| Compound | System | Method | Upward displacement of the OH after 54.62 fs [Å] | Upward displacement of the OH after 65.12 fs [Å] |
|---|---|---|---|---|
| rearranged form of hydroxylated hexagonal La2O3(0001), with OH | recoil ejection of OH from the surface, kick along the outward normal to the group OH as a whole, which has 2 O-La bonds to the surface and whose O lies 0.76 Å below the highest atom, 1.20 nm² cell at 0 K, one trajectory after a recoil of 6.239 eV | r2SCAN molecular dynamics | 3.51 | 4.01 |